Calculated properties

## amorphous InGaZnO4 of low density (4.75 g/cm³), O atom (bonded to 1 In, 1 Ga and 1 Zn; 3.19 Å from the defect) at an O vacancy holding one H (charge +1; as H on metal; the missing O was bonded to 1 Ga and 3 Zn; nearest metals Ga at 1.7 Å, Zn at 2.0 Å, Zn at 2.3 Å, Zn at 2.6 Å and Ga at 3.8 Å)
LAK on r²SCAN geometries results
remark: such values missed their lab check; a learned potential made the glass
quadrupole coupling C_Q of ¹⁷O: 5.29 MHz

## glassy Ga2O3, O atom (bonded to 3 Ga; 2.89 Å from the defect) at interstitial H (charge -1; as H on metal; nearest metals Ga at 1.6 Å, Ga at 2.8 Å, Ga at 2.9 Å, Ga at 3.0 Å and Ga at 3.2 Å)
DFT (r2SCAN) results
remark: such values missed their lab check; a learned potential made the glass; usually not the lowest form at this charge
quadrupole coupling C_Q of ¹⁷O: 4.82 MHz
field-gradient asymmetry η: 0.78

## amorphous In-Ga-Zn oxide (In:Ga:Zn = 5:1:6), O atom (bonded to 1 In and 3 Zn; 2.83 Å from the defect) at an O vacancy holding one H (charge -1; as H on metal; the missing O was bonded to 2 In and 2 Zn; nearest metals In at 1.6 Å, In at 1.9 Å, In at 2.5 Å, Zn at 2.5 Å and Zn at 2.8 Å)
LAK on r²SCAN geometries results
remark: such values missed their lab check; a learned potential made the glass; it may ionize in a larger cell; metals trap two of the electrons, and in HSE06 such forms are almost never as stable as charge +1; includes a lasting rearrangement of the glass
quadrupole coupling C_Q of ¹⁷O: 1.44 MHz

## glassy In2O3, O atom (bonded to 3 In; 2.73 Å from the defect) at interstitial H (charge -1; as H on metal; nearest metals In at 1.8 Å, In at 2.0 Å, In at 3.1 Å, In at 3.4 Å and In at 3.4 Å)
HSE06 on r²SCAN geometries results
remark: such values missed their lab check; a learned potential made the glass; usually not the lowest form at this charge; includes a lasting rearrangement of the glass
quadrupole coupling C_Q of ¹⁷O: 6.37 MHz

## amorphous In-Ga-Zn-O (In:Ga:Zn = 2:1:1), O atom (bonded to 2 In and 1 Ga; 3.47 Å from the defect) at interstitial H (charge -1; as H on metal; nearest metals Zn at 1.6 Å, Zn at 1.7 Å, In at 2.6 Å, Ga at 2.9 Å and Zn at 3.2 Å)
LAK on r²SCAN geometries results
remark: such values missed their lab check; a learned potential made the glass; usually not the lowest form at this charge; includes a lasting rearrangement of the glass
quadrupole coupling C_Q of ¹⁷O: 5.18 MHz

## amorphous In-Ga-Zn oxide (In:Ga:Zn = 4:2:3), O atom (bonded to 1 Ga and 2 Zn; 3.38 Å from the defect) at interstitial H (charge +1; as a hydroxyl; nearest metals Zn at 2.4 Å, In at 2.4 Å, In at 2.7 Å, In at 2.8 Å and In at 3.0 Å)
LAK on r²SCAN geometries results
remark: such values missed their lab check; a learned potential made the glass
quadrupole coupling C_Q of ¹⁷O: 4.54 MHz

## amorphous In-Ga-Zn-O (In:Ga:Zn = 2:2:1), O atom (bonded to 3 In and 1 Zn; 3.79 Å from the defect) at interstitial H (charge +1; as a hydroxyl; nearest metals In at 2.4 Å, In at 2.6 Å, Ga at 2.7 Å, In at 3.1 Å and In at 3.3 Å)
LAK on r²SCAN geometries results
remark: such values missed their lab check; a learned potential made the glass; includes a lasting rearrangement of the glass
quadrupole coupling C_Q of ¹⁷O: -1.75 MHz